First-principles data

Within DFT-r2SCAN, Sm3AgSiS7 [P63] is found to have a highest longitudinal piezoelectric constant e of 0.78 C/m², a largest longitudinal piezoelectric modulus d of 11.1 pC/N, a largest shear component of the piezoelectric strain tensor of 14.8 pC/N, a magnitude of the hydrostatic piezoelectric coefficient d_h of 0.5 pC/N, a maximum longitudinal piezoelectric voltage coefficient g_33* of 73.5 mV m/N and a (k_t²)_max of 3.4 %. Within r²SCAN+rVV10 and r²SCAN, I-Cu2WSe4 is found to have a highest longitudinal piezoelectric constant e of 0.03 C/m², a largest longitudinal piezoelectric modulus d of 1.4 pC/N, a largest shear component of the piezoelectric strain tensor of 4.7 pC/N, a magnitude of the hydrostatic piezoelectric coefficient d_h of 0.0 pC/N, a maximum longitudinal piezoelectric voltage coefficient g_33* of 21.2 mV m/N and a (k_t²)_max of 0.0 %. Within DFT-r2SCAN, Ag2SbBS4 [Pmn21] is found to have a highest longitudinal piezoelectric constant e of 0.88 C/m², a largest longitudinal piezoelectric modulus d of 18.7 pC/N, a largest shear component of the piezoelectric strain tensor of 45.9 pC/N, a magnitude of the hydrostatic piezoelectric coefficient d_h of 0.7 pC/N, a maximum longitudinal piezoelectric voltage coefficient g_33* of 164 mV m/N and a (k_t²)_max of 2.5 %. Within r²SCAN+U and HSE06, MnHfTiO6 [P42nm] is found to have a highest longitudinal piezoelectric constant e of 0.22 C/m², a largest longitudinal piezoelectric modulus d of 0.5 pC/N, a largest shear component of the piezoelectric strain tensor of 0.8 pC/N, a magnitude of the hydrostatic piezoelectric coefficient d_h of 0.4 pC/N, a maximum longitudinal piezoelectric voltage coefficient g_33* of 1.4 mV m/N and a (k_t²)_max of 0.0 %. KNbSi2O7 [P4bm] was studied in DFT-r2SCAN, where its highest longitudinal piezoelectric constant e equals 1.30 C/m², its largest longitudinal piezoelectric modulus d equals 13.0 pC/N, its largest shear component of the piezoelectric strain tensor equals 11.2 pC/N, its magnitude of the hydrostatic piezoelectric coefficient d_h equals 9.6 pC/N, its maximum longitudinal piezoelectric voltage coefficient g_33* equals 166 mV m/N and its (k_t²)_max equals 19.4 %. Within r²SCAN+rVV10 and r²SCAN, pharmacolite (CaHAsO4·2H2O) is found to have a highest longitudinal piezoelectric constant e of 0.37 C/m², a largest longitudinal piezoelectric modulus d of 5.7 pC/N, a largest shear component of the piezoelectric strain tensor of 8.3 pC/N, a magnitude of the hydrostatic piezoelectric coefficient d_h of 2.8 pC/N, a maximum longitudinal piezoelectric voltage coefficient g_33* of 98.2 mV m/N and a (k_t²)_max of 3.0 %. Within r²SCAN+rVV10 and r²SCAN, Cs2Se3 [Cmc21] is found to have a highest longitudinal piezoelectric constant e of 0.13 C/m², a largest longitudinal piezoelectric modulus d of 6.7 pC/N, a largest shear component of the piezoelectric strain tensor of 18.1 pC/N, a magnitude of the hydrostatic piezoelectric coefficient d_h of 6.8 pC/N, a maximum longitudinal piezoelectric voltage coefficient g_33* of 85.8 mV m/N and a (k_t²)_max of 0.9 %. Within r²SCAN+rVV10 and HSE06, Na6MnSe4 [P63mc] is found to have a highest longitudinal piezoelectric constant e of 0.37 C/m², a largest longitudinal piezoelectric modulus d of 13.6 pC/N, a largest shear component of the piezoelectric strain tensor of 16.6 pC/N, a magnitude of the hydrostatic piezoelectric coefficient d_h of 3.1 pC/N, a maximum longitudinal piezoelectric voltage coefficient g_33* of 168 mV m/N and a (k_t²)_max of 4.2 %. Bi2NbO5F [Pca21] was studied in DFT-r2SCAN, where its highest longitudinal piezoelectric constant e equals 8.48 C/m², its largest longitudinal piezoelectric modulus d equals 75.3 pC/N, its largest shear component of the piezoelectric strain tensor equals 147 pC/N, its magnitude of the hydrostatic piezoelectric coefficient d_h equals 65.8 pC/N, its maximum longitudinal piezoelectric voltage coefficient g_33* equals 43.9 mV m/N and its (k_t²)_max equals 34.7 %. In3AsP2 [Cc] was studied in r²SCAN+rVV10 and r²SCAN, where its highest longitudinal piezoelectric constant e equals 0.00 C/m², its largest longitudinal piezoelectric modulus d equals 0.1 pC/N, its largest shear component of the piezoelectric strain tensor equals 0.2 pC/N, its magnitude of the hydrostatic piezoelectric coefficient d_h equals 0.0 pC/N, its maximum longitudinal piezoelectric voltage coefficient g_33* equals 0.4 mV m/N and its (k_t²)_max equals 0.0 %. Within r²SCAN+U and HSE06, Ca2VO4 [I-42d] is found to have a highest longitudinal piezoelectric constant e of 0.12 C/m², a largest longitudinal piezoelectric modulus d of 2.6 pC/N, a largest shear component of the piezoelectric strain tensor of 16.3 pC/N, a magnitude of the hydrostatic piezoelectric coefficient d_h of 0.0 pC/N, a maximum longitudinal piezoelectric voltage coefficient g_33* of 31.8 mV m/N and a (k_t²)_max of 0.1 %. BaCuAs [P-6m2] was studied in r²SCAN+rVV10 and r²SCAN, where its highest longitudinal piezoelectric constant e equals 0.30 C/m², its largest longitudinal piezoelectric modulus d equals 3.4 pC/N, its largest shear component of the piezoelectric strain tensor equals 6.8 pC/N, its magnitude of the hydrostatic piezoelectric coefficient d_h equals 0.0 pC/N, its maximum longitudinal piezoelectric voltage coefficient g_33* equals 19.9 mV m/N and its (k_t²)_max equals 0.4 %.